Simulation summary

Within r2SCAN, the barium technetium oxide Ba2TcO4 (#139) is found to have a near-Fermi-level density of states (DOS, window half-width ≈ 0.2 eV) of 0.368 states/eV per atom.
1T-ZrTe2 (P-3m1) (-1% uniaxial strain along [11-20]) was studied in r2SCAN+D3(BJ), where its mean transverse strain ε_trans equals 0.200 %.
Within WC, CoPd4Sn5 (P4/mmm) is found to have a near-Fermi-level density of states (DOS, window half-width ≈ 0.2 eV) of 0.570 states/eV per atom.
Ag2BiSbS2Cl4 (#38) was studied in DD-r2SCANH, where its computed bandgap equals 1.91 eV.
Within PET-OMat-S (machine-learned potential), Fe4Co3MnB4 (Amm2) (remark: without LO-TO splitting) is found to have a maximum zone-center phonon frequency (no LO-TO splitting) of 549 cm⁻¹.
Y2ScBN4 (#119) was studied in PET-MAD-S 1.6 (machine-learned potential), where its volume equals 12.4 Å^3/atom.
Ca2PtNi3 (R-3m) was studied in r2SCAN+rVV10, where its formation energy per atom equals -0.40 eV/atom.
the scandium indium sulfide Sc2InS (#166) (-1.5% [1-100] uniaxial strain) was studied in HSE06, where its near-Fermi-level density of states (DOS, window half-width ≈ 0.2 eV) equals 0.397 states/eV per atom, its Fermi-surface average of vF equals 4.619 10⁵ m/s, its energy difference ΔE with respect to the unstrained lattice equals 1.523 meV atom⁻¹ and its longitudinal stress in uniaxial tension (+) or compression (−) equals -1.533 GPa.
Within OFR2, intermetallic BaIr (#166) is found to have a near-Fermi-level density of states (DOS, window half-width ≈ 0.2 eV) of 1.390 states/eV per atom and a Fermi-surface average of vF of 2.647 10⁵ m/s.
intermetallic VCuSn2 (#123) was studied in PBEsol (remark: not the ground state; doubtful; without LO-TO splitting), where its maximum zone-center phonon frequency (no LO-TO splitting) equals 226 cm⁻¹.
ZnIn2GeAs4 (#121) was studied in r2SCAN, where its computed bandgap equals 0.25 eV.
Within r2SCAN, HfMnIr2Co2Ga2 (#115) is found to have a net magnetization of 0.65 μB/atom.
intermetallic Ti2FeCo2 (#71) (-1% [001] uniaxial strain) was studied in SevenNet-l3i5 (machine-learned potential), where its energy difference ΔE with respect to the unstrained lattice equals 0.668 meV atom⁻¹ and its longitudinal stress in uniaxial tension (+) or compression (−) equals -1.575 GPa.
Within LDA, the magnesium cadmium zinc telluride Mg2CdZnTe4 (#6) is found to have a computed bandgap of 1.06 eV.
In2BPAs2 (#6) was studied in r2SCAN, where its ρ_calc equals 5.192 g/cm3, its nearest-neighbor distance averaged over all atoms equals 2.280 Å, its cell parameter a equals 7.603 Å, its unit-cell edge length b equals 3.864 Å, its unit cell dimension c equals 9.187 Å and its conventional-cell β equals 93.38 degrees.
Ta3Hg (Pm-3n) was studied in PET-MAD-S 1.6 (machine-learned potential), where its wavenumber of the lowest-lying optical phonon at the Brillouin zone centre (negative if imaginary) equals 57.55 cm⁻¹.